Computed values

Compound, System, Method, "Shortest interfacial H-Cu bond, adsorbate H to substrate Cu [Å]", Largest Hf-C bond length change upon adsorption [Å], Largest C-H bond length change upon adsorption [Å]
HfCp2Me2 adsorbed on bare Cu(111), "coverage 1.14 per nm², intact", r2SCAN+rVV10, 1.97, 0.032, 0.021